According to LDA, a neutral vacant silicon site in Ca3 Ni4 Si4 (I-43m) (supercell size: 33 atoms, reference: pure elements) (remark: doubtful: it includes the strain energy of another functional's geometry) has a formation energy of 1.80 eV.

According to MACE-MPA-0 (machine-learned potential), a neutral vacant selenium site (next to 1 Hf and 2 Zr) in Hf3 S4 Se4 Zr1 (P2/m) (supercell size: 24 atoms, reference: pure elements) (remark: doubtful: it includes the strain energy of another functional's geometry) has a formation energy of 2.62 eV.

At the PBEsol level, a neutral vacant molybdenum site in B4 Mo1 Ti1 (P6/mmm) (supercell size: 24 atoms, reference: pure elements) shows a formation energy of 1.19 eV.

According to r2SCAN, a neutral gallium-on-scandium antisite (site 2 of 4) in ordered Sc0.875Ga0.125N (C2/m) (supercell size: 32 atoms, reference: pure elements) has a formation energy of 4.32 eV.

At the r2SCAN+D3(BJ) level, a neutral vacant hafnium site (next to 3 S and 3 Se) in Hf2 S3 Se3 V1 (P1) (supercell size: 36 atoms, reference: pure elements) (remark: doubtful: it includes the strain energy of another functional's geometry) shows a formation energy of 7.20 eV.

At the PBEsol level, a neutral tin-on-silicon antisite in Rh9 Si2 Sn3 Y3 (P-62m) (supercell size: 34 atoms, reference: pure elements) shows a formation energy of 1.83 eV.

At the PBEsol level, a neutral Ba vacancy in BaAlSiF (P4/nmm) (32-atom cell, from the pure elements) (remark: doubtful) shows a formation energy of 4.68 eV.

At the LDA level, a neutral copper-on-silver antisite in Ag1 Cu6 (R-3) (supercell of 28 atoms, under copper-rich conditions) (remark: doubtful: it includes the strain energy of another functional's geometry) shows a formation energy of 0.33 eV.